Formula	Space group	Case	Theory	Remark	Result
(CH3)2NNH2(ads) → N(CH3)2(ads) + NH2(ads) on O-covered Mo(110), initial O coverage 10.7 atoms nm⁻²	-	1.12 nm² cell	RPBE//rev-vdW-DF2	the layer has a lower arrangement that the search missed; any barrier to entering the layer is left out	energy of the transition state relative to the gas-phase reactant 0.26 eV
Rh	Fm-3m	free-standing 2.96 nm thick (110) film, 22 atomic layers	RPBE on rescaled r2SCAN geometries	functionals differ widely on its moments	largest atomic magnetic moment 0.00 μB